Computed values

NaAgPdBr6 in R3 by r²SCAN+rVV10 → average volume per atom 26 Å^3/atom
HfNi<sub>3</sub>Al<sub>2</sub> in P6<sub>3</sub>/mmc by r2SCAN → average volume per atom 13 Å^3/atom
BaPt3Au2 in P6/mmm by r2SCAN → D<sub>calc</sub> 15.22 g/cm^3, cohesive energy per atom 4.88 eV/atom, DOS at the Fermi level 0.60 per eV per atom
YGeTaO<sub>6</sub> in P312 by PBE → D<sub>calc</sub> 6.48 g/cm^3, signed distance to the hull of all other phases (positive above) 48 meV/atom, cohesive energy per atom 6.52 eV/atom
CsAg<sub>2</sub>GaF<sub>6</sub> in R3 by HSE06 → computed band-gap energy 3.7 eV
MnPtGa<sub>4</sub> in P4<sub>2</sub>/mmc by r2SCAN → average volume per atom 17 Å^3/atom
TbPd2Si2 in I4/mmm by PBE (remark: 4f levels left out) → computed band-gap energy 0.0 eV
TlW6Br9Cl4 in Imm2 by HSE06 → computed smallest direct gap 3.00 eV